Computed values

- Cl6 Hg1 Pd1 Tl2(100) surface (space group C2/m, monoclinic), 10.3 Å film: HSE average nearest-neighbor distance 2.471 Å, extent of the slab's atomic coordinates along the surface normal 10.17 Å, separation of the closest pair of atoms 2.291 Å
- Cu1 Pd1 V3(110) surface (space group I4mm, tetragonal), 4.2 Å film: r²SCAN average nearest-neighbor distance 2.395 Å, extent of the slab's atomic coordinates along the surface normal 2.075 Å, separation of the closest pair of atoms 2.309 Å
- Y4Zn3Al (space group R-3m), (10-10) surface, 4.3 Å film: r²SCAN average nearest-neighbor distance 2.930 Å, extent of the slab's atomic coordinates along the surface normal 2.983 Å, separation of the closest pair of atoms 2.861 Å
- HgZn2Te3 (space group Imm2), (010) surface, 19.7 Å film: HSE average nearest-neighbor distance 2.666 Å, extent of the slab's atomic coordinates along the surface normal 18.33 Å, separation of the closest pair of atoms 2.598 Å
- Ba1 O8 Ti1 V2(10-10) surface (space group P-3m1, trigonal), 9.5 Å film: HSE average nearest-neighbor distance 1.742 Å, extent of the slab's atomic coordinates along the surface normal 8.282 Å, separation of the closest pair of atoms 1.558 Å
- Au2 Cu1 Ni3 Sn6(10-10) surface (space group P-31m, trigonal), 12.2 Å film: r²SCAN average nearest-neighbor distance 2.584 Å, extent of the slab's atomic coordinates along the surface normal 10.15 Å, separation of the closest pair of atoms 2.533 Å
- Sr2CuWO6 (space group I4/m), (100) surface, 5.4 Å film: r²SCAN average nearest-neighbor distance 1.931 Å, extent of the slab's atomic coordinates along the surface normal 5.374 Å, separation of the closest pair of atoms 1.746 Å
- SrRhSn (space group P4/nmm), (100) surface, 9.0 Å film: r²SCAN average nearest-neighbor distance 2.749 Å, extent of the slab's atomic coordinates along the surface normal 7.396 Å, separation of the closest pair of atoms 2.580 Å
- Ag1 Au1 Zr2(110) surface (space group P4/mmm, tetragonal), 4.3 Å film: r²SCAN average nearest-neighbor distance 2.805 Å, extent of the slab's atomic coordinates along the surface normal 2.182 Å, separation of the closest pair of atoms 2.777 Å
- As1 Nb1 Se5 (space group P2_1/m, monoclinic), atomically thin sheet, 1 layer: r2SCAN+D3(BJ) average nearest-neighbor distance 2.498 Å, thickness excluding van der Waals radii 7.597 Å, length of lattice vector a 3.584 Å, unit-cell parameter b 10.76 Å
- VAu (space group P21/m), (010) surface, 6.9 Å film: r²SCAN average nearest-neighbor distance 2.430 Å, extent of the slab's atomic coordinates along the surface normal 7.679 Å, separation of the closest pair of atoms 2.116 Å
- WMoGe2 (space group P-6m2), (11-20) surface, 9.5 Å film: r²SCAN average nearest-neighbor distance 2.521 Å, extent of the slab's atomic coordinates along the surface normal 8.871 Å, separation of the closest pair of atoms 2.372 Å